Sc2SeSCl2 [Pmm2] was studied in LDA, where its ScSCl–ScSeCl mixing energy (Pmmn endmembers as reference) equals 9.166 meV/atom and its Γ-point frequency of the computational cell's topmost phonon branch equals 342.7 1/cm.